DFT results

Compound & System & Theory & Remark & Common logarithm of the reaction probability per surface collision from the gas phase at 300 °C, layer blocking not included \\
\hline
the reaction Mo(C6H6)2* → Mo(cyclo[CCHCHCHCHCH])(C6H6)* + H* on Mo(321) precovered with 10.8 NH per nm² & 1.67 nm² cell & harmonic transition-state theory on RPBE//rev-vdW-DF2 & may be too fast, as any rise to the separated fragments isn't counted & -15.9 \\
*CH$_3$CH(CH$_3$)OH → *CH$_3$C(CH$_3$)OH + *H on CH$_2$CHCHCH$_2$*-precovered Ru(0001), 2.0 CH$_2$CHCHCH$_2$* nm⁻² & 1.02 nm² cell & harmonic transition-state theory on RPBE//rev-vdW-DF2 & any barrier to entering the layer is left out; may be too fast, as any rise to the separated fragments isn't counted & -17.8 \\